First-principles data

Hf3TiRh2 (space group P4mm) by SCAN -> electronic density of states near the Fermi level (within about 0.2 eV) 0.631 states/eV per atom
SrGa3Al (space group I4mm) by PET-OMAD-S (machine-learned potential) (remark: without LO-TO splitting) -> ω_max(Γ) 306 cm^-1